Simulation summary

1. surface reaction cyclo[C(CF3)CHC(CF3)OSiHO](ads) → SiHOC(CF3)(CHC(CF3)(O))(ads) on Ir(111): rev-vdW-DF2 (remark: not checked against measurements) reaction energy (each species adsorbed separately) 0.48 eV
2. breakdown of C2H5 already adsorbed on rhodium (100) into CH3* and CH2*: optB88-vdW//rev-vdW-DF2 (remark: not checked against measurements) reaction energy (each species adsorbed separately) 0.12 eV